Calculated properties

According to rev-vdW-DF2, atomic H adsorbed on Al/Ni-terminated NiAl(110) precovered with 1.2 iPr-dad per nm² (1.64 nm² cell, iPr-dad: 1,4-diisopropyl-1,4-diazabutadiene) (remark: this method missed its lab check on clean surfaces; the clean surface's cell may differ in width) has a change in adsorption energy from the clean surface (positive if weaker) of 0.01 eV. At the rev-vdW-DF2 level, SiH3 adsorbed on Ru(10-15) precovered with 5.9 Si per nm² (1.35 nm² cell) (remark: this method missed its lab check on clean surfaces; an adsorbed state may be short-lived) shows a change in adsorption energy from the clean surface (positive if weaker) of 0.02 eV. At the rev-vdW-DF2 level, SiH₃CH₃* on Si-terminated C54-TiSi₂(111) precovered by Ti* at 17.6 nm⁻² (supercell area of 1.36 nm²) (remark: this method missed its lab check on clean surfaces; the program warned about an electronic state; an adsorbed state may be short-lived; it may split as it lands; it binds differently on the clean surface) shows a change in adsorption energy from the clean surface (positive if weaker) of -1.78 eV. At the RPBE//rev-vdW-DF2 level, SiH3SiHSiH3 adsorbed on Si-terminated tetragonal MoSi2(112) precovered with 3.6 (Cp) per nm² (supercell area of 1.65 nm²) (remark: the same calculation in rev-vdW-DF2 missed its lab check on clean surfaces; the layer rearranges into a higher form than its reference, and a lower one may exist; the search may have missed a lower arrangement of the layer; the clean surface's cell may differ in width) shows a change in adsorption energy from the clean surface (positive if weaker) of 2.10 eV. According to rev-vdW-DF2, H₂O on Rh(211) with 1.7 preadsorbed MeCp ligands per nm² (supercell area of 1.78 nm²) (remark: this method missed its lab check on clean surfaces; the layer rearranges into a lower form than its reference; the clean surface's cell may differ in width) has a change in adsorption energy from the clean surface (positive if weaker) of 0.12 eV. At the rev-vdW-DF2 level, WO2Cl2 adsorbed on Si-terminated tetragonal WSi2(112) precovered with 7.2 H per nm² (1.24 nm² cell) (remark: this method missed its lab check on clean surfaces; the layer rearranges into a higher form than its reference, and a lower one may exist; it may split as it lands) shows a change in adsorption energy from the clean surface (positive if weaker) of 0.24 eV. At the optB88-vdW//rev-vdW-DF2 level, Ni(CH2CHCH2)Cp adsorbed on Ni/Si-terminated NiSi(111) precovered with 4.3 I per nm² (1.16 nm² cell) (remark: the same calculation in rev-vdW-DF2 missed its lab check on clean surfaces; it binds differently on the clean surface) shows a change in adsorption energy from the clean surface (positive if weaker) of 1.01 eV. At the r²SCAN+rVV10//rev-vdW-DF2 level, SiH₃CH₃ on Si-terminated CoSi₂(111) pre-covered with 3.4 EtCp nm⁻² (supercell area of 1.49 nm²) (remark: the same calculation in rev-vdW-DF2 missed its lab check on clean surfaces; the layer has a lower arrangement that the search missed; the clean surface's cell may differ in width) shows a change in adsorption energy from the clean surface (positive if weaker) of -0.04 eV. According to rev-vdW-DF2, MoHCp(CO)3 adsorbed on Mo(110) precovered with 9.1 CO per nm² (supercell area of 1.75 nm²) (remark: this method missed its lab check on clean surfaces; an adsorbed state may be short-lived; it may split as it lands) has a change in adsorption energy from the clean surface (positive if weaker) of 1.33 eV. At the rev-vdW-DF2 level, CH₃CH₂OH* on Ir(111) at an EtCp precoverage of 1.9 nm⁻² (supercell area of 1.61 nm²) (remark: this method missed its lab check on clean surfaces; the clean surface's cell may differ in width; it binds differently on the clean surface) shows a change in adsorption energy from the clean surface (positive if weaker) of 0.11 eV. According to optB88-vdW//rev-vdW-DF2, SiH₂I₂ on the CH₃O-modified TaSi₂(101̄2) slab (silicon termination, initial CH₃O surface density 7.9 per nm²) (supercell area of 1.53 nm²) (remark: the same calculation in rev-vdW-DF2 missed its lab check on clean surfaces; the surface itself rearranges; the layer rearranges into a lower form than its reference; an adsorbed state may be short-lived; it may split as it lands; the layer has a lower arrangement that the search missed; the search may have missed a lower arrangement of the layer; may include a further rebuilding of the surface; it binds differently on the clean surface) has a change in adsorption energy from the clean surface (positive if weaker) of 0.60 eV. According to optB88-vdW//rev-vdW-DF2, AlI₃ on the N(CH₃)₂-modified Al₃Ti(110) slab (aluminum termination, initial N(CH₃)₂ surface density 3.6 per nm²) (supercell area of 1.4 nm²) (remark: the same calculation in rev-vdW-DF2 missed its lab check on clean surfaces; the layer rearranges into a higher form than its reference, and a lower one may exist; an adsorbed state may be short-lived; it may split as it lands) has a change in adsorption energy from the clean surface (positive if weaker) of 0.84 eV. According to r²SCAN+rVV10//rev-vdW-DF2, Al(CH3)2Cl adsorbed on Al-terminated RuAl(100) precovered with 2.5 Me-amd per nm² (1.61 nm² cell, Me-amd: N,N'-dimethylacetamidinate) (remark: the same calculation in rev-vdW-DF2 missed its lab check on clean surfaces; the clean surface's cell may differ in width) has a change in adsorption energy from the clean surface (positive if weaker) of 0.29 eV. At the rev-vdW-DF2 level, Si₂H₆ adsorption on the Ru/Si-terminated CsCl-type RuSi(110) surface bearing 12.3 F per nm² (supercell area of 0.97 nm²) (remark: this method missed its lab check on clean surfaces; the surface itself rearranges; the layer rearranges into a lower form than its reference; an adsorbed state may be short-lived; it may split as it lands; an adsorbate has partly split; the layer has a lower arrangement that the search missed; may include a further rebuilding of the surface; it binds differently on the clean surface) shows a change in adsorption energy from the clean surface (positive if weaker) of 2.38 eV. At the r²SCAN+rVV10//rev-vdW-DF2 level, SiH2I2 adsorbed on Si-terminated Mo3Si(110) precovered with 3.7 PF3 per nm² (1.35 nm² cell) (remark: the same calculation in rev-vdW-DF2 missed its lab check on clean surfaces; the layer rearranges into a higher form than its reference, and a lower one may exist; an adsorbed state may be short-lived; it may split as it lands) shows a change in adsorption energy from the clean surface (positive if weaker) of 0.99 eV. At the rev-vdW-DF2 level, SiH4 adsorbed on Si-terminated MnP-type RhSi(011) (axes b < a < c) precovered with 4.4 PF3 per nm² (1.58 nm² cell) (remark: this method missed its lab check on clean surfaces; an adsorbed state may be short-lived; it may split as it lands; it binds differently on the clean surface) shows a change in adsorption energy from the clean surface (positive if weaker) of 0.17 eV.